Calculated properties

3-layer-thick MoS2 nanosheet in AbA/BcB/CaC registry, stacking listed bottom to top, anions in uppercase by r²SCAN+rVV10 -> spacing between the facing atomic planes of layers 1 and 2 (from the bottom) 3.103 Å, spacing between the facing atomic planes of layers 2 and 3 (from the bottom) 3.103 Å